First-principles data

formula & space group & system & method & remark & result \\
\hline
exchange reaction NbH₂F₃(g) + BH₃(g) → NbH₃F₂(g) + BH₂F(g) & - & - & ωB97M-V//ωB97X-D3(BJ) & not checked against measurements & heat of reaction ΔH at 298 K -27.1 kJ/mol; free enthalpy of reaction ΔrG at 100 °C and 1 bar -32.2 kJ/mol; free enthalpy of reaction ΔrG at 200 °C and 1 bar -33.5 kJ/mol; free enthalpy of reaction ΔrG at 300 °C and 1 bar -34.8 kJ/mol; free enthalpy of reaction ΔrG at 400 °C and 1 bar -36.0 kJ/mol \\
inward transport of hydrogen atoms at the (111)-oriented platinum surface & - & the most weakly bound atom of an adsorbed layer of 10.6 H atoms/nm² (5 per cell), with the others left on the surface, from its most stable site up to 2.15 Å deep to that 2.15 to 4.3 Å deep & BEEF-vdW on rescaled rev-vdW-DF2 geometries & not checked against measurements & overall energy barrier without zero-point correction 0.19 eV \\
O interstitial near the amorphous ZrO₂/amorphous Al₂O₃ interface & - & 0.9 Å into the amorphous Al2O3 from interface 1, bonded to 2 Al + 1 Zr at charge +2, bonded to 3 Al at charge -2, Fermi level at the VBM of amorphous ZrO2, against O2 molecules & HSE06 & one site in one model; not converged with the cell's size; its depth differs with its charge; not checked against measurements & formation energy of the defect with charge q = -2 4.68 eV \\
Ga₂O₃ (amorphous) & - & Ga atom (bonded to 5 O; 3.32 Å from the defect) at an O vacancy holding one H (charge -1; as H on metal; the missing O was bonded to 3 Ga; nearest metals Ga at 1.5 Å, Ga at 1.7 Å, Ga at 2.0 Å, Ga at 3.1 Å and Ga at 3.3 Å) & HSE06 on r²SCAN geometries & such values missed their lab check; a learned potential made the glass; metals trap two of the electrons & C_Q (e²qQ/h) of ⁷¹Ga -11.4 MHz \\
Bi_6 cluster adsorbed on Ir(111) & - & lowest heaped or upright form & r²SCAN+rVV10 & - & shortest Bi-Bi bond length in the cluster 2.74 Å; shortest adsorbate–Ir(surface) distance 2.64 Å; net atomic charge summed over the cluster, Bader method 1.84 e; μ_spin(cluster), Hirshfeld 0.0 Bohr magnetons; energy to detach the cluster from the support with its shape held frozen (positive if bound) 10.57 eV \\
interstitial H defect in the near-interface region of model 2 of the SiO₂/Si(001) stack & - & 0.1 Å into the Si from interface 1, bonded to 2 Si at charge +1, bonded to 1 Si at charge -1 & HSE06 & one site in one model; its depth differs with its charge & integrated spin density in charge state +1 0.00 Bohr magnetons; closest-neighbor bond length of the H atom, to Si, charge state +1 1.597 Å; atomic charge of H in the intrinsic atomic orbital basis, charge state +1 -0.16 e \\
dissociation of adsorbed CH₃C(C)NCCHN into adsorbed CH₃C(C)NC and HCN on mixed Al/Co-terminated CoAl(110) precovered with 14.3 aluminum atoms per nm² & - & 0.91 nm² cell & harmonic transition-state theory on optB88-vdW//rev-vdW-DF2 & the same calculation in rev-vdW-DF2 missed its lab check on clean surfaces' barriers; the barrier may be too high, as the path starts above the reactants' lowest state; the surface itself rearranges; the barrier may be too low, as DFT didn't follow the whole path & log10 kb (s⁻¹ per site, unit coverages) at 300 °C 2.5 \\
Ge(100)-(2×1) with 0.5 ML SH and 0.5 ML H (one of each on every dimer, SH all on one side of the row) & - & those unreacted S-H bonds that were held in place (1 per cell) around the step S-H* + Hf(NMe2)4 → S-Hf(NMe2)3* + HNMe2, 1.3 nm² cell & finite-field PBEsol & not checked against measurements; the product may have lower forms; each bond is taken as a local mode & ΣI_IR of their stretches (after the step, E ∥ surface normal) 0.0 km/mol \\
Ag_2 on clean RuO₂(110) & - & lowest heaped or upright form & PBEsol & the slab's magnetism may be an artefact & shortest Ag-Ag bond length in the cluster 2.54 Å; shortest adsorbate–O(surface) distance 2.10 Å; net atomic charge summed over the cluster, Bader method 0.23 e; μ_spin(cluster), Hirshfeld 0.1 Bohr magnetons; energy to detach the cluster from the support with its shape held frozen (positive if bound) 0.82 eV \\
beta-trisilicon tetranitride & - & Si_{N}-Hf_{Si} associate, charge +3, on the N site with 3 Si at 1.73 to 1.74 Å, atom: N with 4 Si at 1.85 to 1.87 Å, 4.5 Å from the defect & HSE06 ΔSCF on r²SCAN geometries & such values missed their lab check & N 1s XPS chemical shift vs. the equivalent site in the defect-free crystal 2.96 eV; N 1s binding energy minus its site-averaged value in the defect-free lattice 3.06 eV \\
amorphous phase of Al₃O₃N & - & one N2 molecule, at one cell's bottleneck, in a ring of 5 Al, 1 N and 4 O atoms, centred 1.27 Å from the nearest atom of the undisturbed glass, closest contact N to Al 2.04 Å & PBE0-D3(BJ) on r²SCAN+rVV10 geometries & not checked against measurements; a learned potential made the glass; bonds of the glass change; for the intact gas, which may also react with the glass; the gas is partly an ion, which semilocal DFT favours; one of the path's saddles is unconfirmed, so the barrier may be too low; a lower path may be missing & ETS − E_gas for permeation (TS: highest point of the easiest path through the glass, gas: free-gas reference state) 5.44 eV; overall diffusion barrier along the optimal minimum-energy path (MEP) through the glass, referenced to the lowest-energy site 3.11 eV \\
monoclinic hafnium(IV) oxide & - & Agᵢ center, charge +2, spin 1/2, about Ci symmetry, nucleus: Hf with 7 O at 2.02 to 2.31 Å, 3.31 Å from the atom with the most spin, mean of 2 alike & DD-PBE0 on HSE06 geometries & hardly checked against measurements for such a metal; the isotropic part lacks core polarization & isotropic component of the ¹⁷⁷Hf hyperfine tensor -3.78 MHz; axial part (A∥ − A_iso)/2 of the ¹⁷⁷Hf hyperfine tensor -0.13 MHz \\
reaction [Fe(C₆H₅O₂)(H₂O)₄]⁺(aq) ⇌ [Fe(C₆H₄O₂)(H₂O)₄](aq) + H⁺(aq) & - & ligand, in any protonation state: catecholate & r²SCAN-D4/SMD//B3LYP-D4 with 12 explicit outer waters & the same calculation in ωB97M-V/SMD missed its lab check; the method's mean absolute error on like measurements is 2.6 log units & ionisation constant pKa at 25 °C 2.4 \\
insertion reaction SiH₂I₂ + SiF₂ → SiH₂ISiF₂I in the gas phase & - & - & ωB97X-D3(BJ) & - & ΔrS(298 K, 1 bar) -158.7 J/(mol K); ZPE contribution to the enthalpy of reaction 6.3 kJ/mol \\
amorphous gallium-zinc oxide (2:1 Ga:Zn) & - & Ga atom (bonded to 5 O at 1.88 to 2.21 Å), defect-free, quenched sample 4 & r²SCAN with semicore states & such values missed their lab check; a learned potential made the glass & C_Q (e²qQ/h) of ⁷¹Ga -13.3 MHz \\
SiMe3Cl adsorbed on amorphous Ta2O5 with 4.7 OH per nm² & - & coverage 0.79 per nm², intact & r²SCAN+rVV10 & one small patch, and a learned potential made the glass; the surface is metastable, as it has a lower form; at best metastable, as a reacted form is lower in r2SCAN+rVV10 & total Bader charge summed over the adsorbate atoms, net of nuclear charge 0.03 e; ΔE_vac on adsorption 0.10 eV \\
[Ag(C₂H₄NO₂)₂]− in water & - & distorted T-shaped, singlet, ligand bound by 2 amine N and 1 carboxyl O; ligand, in any protonation state: glycinate & B3LYP-D4/C-PCM with no outer waters & - & d(Ag–N_amine) 2.165 Å; bond length r(Ag–O) to the ligand's carboxyl group 2.852 Å \\
near-interface hydrogen interstitial in HfO₂/SiO₂/strained Si₀.₅Ge₀.₅(001) (lattice-matched in plane to Si) & - & 0.6 Å into the amorphous SiO2 from interface 1, the upper (001) face of Si0.5Ge0.5 against SiO2, bonded to 1 Ge + 1 Si at charge +1, bonded to 1 Si at charge -1, Fermi level at the VBM of Si0.5Ge0.5, against H2 molecules & HSE06 & one site in one model; its rebonding leaves an atom further out short of a bond; not checked against measurements & formation energy of the defect with charge q = 0 1.19 eV; formation energy of the defect with charge q = -1 1.56 eV \\
saddle point for the gas-phase MoO₂Cl₂ + SiF₄ → MoO₂ClF + SiClF₃ ligand-exchange reaction & - & singlet path & ωB97X-D3(BJ) & - & Mo···Cl separation in the bond undergoing cleavage 2.43 Å; order of the breaking molybdenum-chlorine bond from Mayer analysis 0.65; Si···F separation in the bond undergoing cleavage 1.74 Å; order of the breaking silicon-fluorine bond from Mayer analysis 0.74; length of the forming Mo–F bond 2.19 Å; MBO(Mo···F) for the bond being formed 0.25 \\
hafnium diboride (HfB₂) & P6/mmm & Niᵢ center & optB86b-vdW on r²SCAN geometries & not checked against measurements; may not be converged with the cell's size; it pushes an atom of B off its site & E_sol(Ni) vs. bulk Ni 6.06 eV \\
reaction 5 TiCpCl3(g) + 23 SiH4(g) → Ti5Si3(s) + 5 cyclo[CH(SiH3)CHCHCHCH](g) + 15 SiH3Cl(g) + 16 H2(g) & - & - & r²SCAN+rVV10//rev-vdW-DF2 & this method missed its lab check, putting depositions too far uphill & electronic energy of reaction 6.94 eV; reaction free energy at 200 °C with each gas at 1 bar 1.73 eV; reaction free energy at 300 °C with each gas at 1 bar 0.75 eV; reaction free energy at 400 °C with each gas at 1 bar -0.30 eV \\
Al(CH₃)₃(ads) → Al(CH₃)₂(ads) + CH₃(ads) on the Al-terminated (110) surface of Al₃Ta at a N(CH₃)₂ precoverage of 3.6 nm⁻² & - & 1.4 nm² cell & rev-vdW-DF2 & the saddle has no imaginary mode on a rigid slab; the layer rearranges into a higher form than its reference, and a lower one may exist; the barrier may be too low, as DFT didn't follow the whole path; the saddle is mainly another motion than the bond's breaking & stretched Al-C bond length in the TS geometry (bond breaking) 3.38 Å; net QTAIM charge on the adsorbate in the transition state -0.88 e; ΔZPE‡ (forward) 0.01 eV \\
amorphous gallium-zinc oxide (1:1 Ga:Zn) & - & O atom (bonded to 2 Ga and 1 Zn; 3.06 Å from the defect) at an O vacancy holding one H (charge +1; as H on metal; the missing O was bonded to 2 Ga and 1 Zn; nearest metals Ga at 1.8 Å, Zn at 2.1 Å, Ga at 2.8 Å, Zn at 2.9 Å and Ga at 3.2 Å) & r2SCAN & such values missed their lab check; a learned potential made the glass & ¹⁷O quadrupole coupling C_Q (eQV_zz/h) 6.00 MHz; quadrupolar asymmetry parameter ηQ 0.14 \\
wurtzite GaN & P63mc & Al on Ga's site next to Be on Ga's site, charge 0, Cs symmetry, local vibrational mode: the 2nd highest of 8 & r2SCAN & may lie within the host's longitudinal optical band & fractional contribution of the defect's beryllium atom to the kinetic energy of the mode 0.40; modal KE fraction (N neighbour, 1.73 Å from defect Be) 0.11; KE(N)/KE(mode) for N at 1.72 Å from defect Be (higher ratio of 2 such atoms) 0.08; mode kinetic energy fraction on N at 1.72 Å from the defect Be atom (lower value of 2 such neighbors) 0.08; vibration angle of the defect's Be atom with respect to the c-axis 90 ° \\